crystal; symmetry; functional; remark; mixing energy relative to SrMnSi and SrReSi in the P4/nmm structure [meV atom⁻¹]
tetragonal Sr₂MnReSi₂; P4̄m2; PET-OMat-S (machine-learned potential); doubtful: the cell and its end members may not have kept one structure; -21.87